CaTh(BO3)2 (R-3) was studied in r2SCAN shifted to the HSE06 gap, where its static index of refraction (electronic only) equals 1.73, its ε_inf equals 3.00, its n at 589 nm equals 1.75, its birefringence Δn at long wavelengths equals 0.062, its birefringence Δn at 589 nm equals 0.065 and its Abbe number equals 62.
Within r2SCAN+rVV10, Sr2CdBiSb (Cmc21) is found to have a zz component of the Cd electric-field-gradient tensor in its principal axis system of 4.28 ×10²¹ V/m², an asymmetry parameter η of the Cd EFG tensor of 0.54, a zz component of the Bi electric-field-gradient tensor in its principal axis system of -41.4 ×10²¹ V/m², an asymmetry parameter η of the Bi EFG tensor of 0.23, a Bi quadrupolar coupling constant CQ (absolute value) of 423 MHz and a highest pure quadrupole resonance frequency of bismuth of 70.1 MHz.
FrCo5Se8 (C2/m) was studied in DFT-r2SCAN, where its cobalt 3d density of states at the Fermi energy per eV per cobalt atom equals 0.14 and its selenium 4p density of states at the Fermi energy per eV per selenium atom equals 0.048.
Rb2PdI3Br (Amm2) was studied in DFT-HSE06, where its calculated bandgap equals 1.78 eV.
HfZrC (C2/m) was studied in DFT-r2SCAN, where its plasma frequency equals 3.40 eV, its RMS Fermi velocity equals 3.48 ×10⁵ m/s, its ρ0 × λ equals 16.6 ×10⁻¹⁶ Ω m², its lowest free-carrier plasma energy equals 2.46 eV, its largest principal plasma frequency equals 4.07 eV and its best-axis ρλ equals 12.2 ×10⁻¹⁶ Ω m².
Within DFT-r2SCAN, W4B3 (C2/m) is found to have a Fermi-level density of states of 0.45 per eV per atom.
LaMg12 (I4/mmm) was studied in DFT-r2SCAN, where its lanthanum 5d density of states at the Fermi energy per eV per lanthanum atom equals 1.14 and its lanthanum 4f density of states at the Fermi energy per eV per lanthanum atom equals 0.082.
Within DFT-r2SCAN, Y3CuSn3 (C2/m) is found to have a formation energy from the elements of -0.74 eV/atom.